Calculated properties

formula, case, functional, remark, Al 2p3/2 core-level shift with respect to the substrate line [eV]
bare AlN(10-10), "surface Al atom (bonded to 3 N, and to Cl of the adsorbate; level with the adsorbate-free surface's top heavy atom) beside intact adsorbed SiHCl3, coverage 1.08 per nm²", PBEsol ΔSCF on r2SCAN+rVV10 geometries, "its lab check passed, but had no case like this; partly dissociated, with a bond stretched by over 18%; at best metastable, as a reacted form is lower", 0.46
a-Al2O3 functionalized with OH at 7.2 groups/nm², "Al atom (in C2H6Al; bonded to 2 C, and to 2 O of the surface) of the adsorbed product of the step O-H* + AlMe3 → O-AlMe2* + CH4, areal coverage of 0.90 per square nanometer", PBEsol ΔSCF on r2SCAN+rVV10 geometries, "its lab check passed, but had no case like this; one small patch, and a learned potential made the glass; the surface is metastable, as it has a lower form; the product may have lower forms", -0.48